Computed values

Calculations on C$_{8}$H$_{2}$Mn$_{2}$O$_{6}$ (No. 148) with HSE06 yield a calculated minimum direct band gap of 2.87 eV.
Calculations on calcium pyrovanadate (No. 2) with r2SCAN yield a number of electrons in occupied 3d states per V atom of 2.9, an occupied V 3d band center relative to the valence band maximum of -2.99 eV, a number of electrons in occupied 2p states per O atom of 4.9 and an occupied O 2p band center relative to the valence band maximum of -1.86 eV.